{"formula": "GeSiC (11-20) surface", "sg": "P3m1, trigonal", "case": "6.6 Å thick film", "xc": "PBEsol", "surface energy σ [J/m²]": 1.20}
{"formula": "Sn2Si3Ge3C2", "sg": "P3m1, trigonal", "xc": "PBE", "remark": "doubtful: the cell and its end members may not have kept one structure", "mixing enthalpy with respect to P3m1 Sn2Si3C5 and P3m1 Sn2Si3Ge5 [meV/atom]": 267.4}
{"formula": "Mg2GeSiN4", "sg": "Pc, monoclinic", "case": "neutral vacancy on the Mg sublattice (VMg) (site 2 of 2), 32-atom cell, μi = μi(pure element)", "xc": "MACE-MPA-0 (machine-learned potential)", "formation energy E_f [eV]": 5.85}
{"formula": "ScInN2", "case": "film, in (110) orientation,, ≈9-Å-thick layer, film plane {100} in the underlying cubic frame, outermost Sc exchanged for Ga", "xc": "PBEsol", "remark": "doubtful", "near-Fermi-level density of states (DOS, window half-width ≈ 0.2 eV) [states/eV per atom]": 0.072}
{"formula": "SnGeSTe", "sg": "Cm", "xc": "r2SCAN", "me* [m₀]": 0.21}
{"formula": "SiO2", "sg": "Pna21, orthorhombic", "experimental value": "SiO2 (amorphous, fused silica): band gap = 9.0 eV (298 K)", "xc": "PBE+D4", "calculated E_gap [eV]": 7.15}
{"formula": "Ga2PSb", "sg": "R3m", "case": "neutral Ga-on-P antisite, 28-atom cell", "xc": "PBE", "average outward breathing displacement of the defect's nearest neighbours [Å]": 0.016, "maximum host-atom displacement [Å]": 0.085}
{"formula": "HfTi", "sg": "C2/m, monoclinic", "xc": "PET-MAD-S 1.6 (machine-learned potential)", "atomic volume [Å3/atom]": 20.1}